r2SCAN run on Mg3Au6In (P21/m) finished: resistivity times mean free path along worst axis = 18.2 ×10⁻¹⁶ Ω m²
r2SCAN run on BaPt2Al (Pmmn) finished: resistivity times mean free path along worst axis = 94.8 ×10⁻¹⁶ Ω m²